Calculated properties

| Formula | Case | Functional | Complexity factor with 10²⁰ holes per cm³ at 300 K | Peak power factor with holes at 300 K for 10 fs [μW/(cm K²)] | Peak power factor with holes at 300 K for 10 fs along the best axis [μW/(cm K²)] | Ratio of the best axis's peak power factor with holes at 300 K to the worst axis's at that doping |
|---|---|---|---|---|---|---|
| Heusler Fe₂TiSi | temperature: 300, doping: 20 | r²SCAN | 2.5 | 8.7 | 8.7 | 1.0 |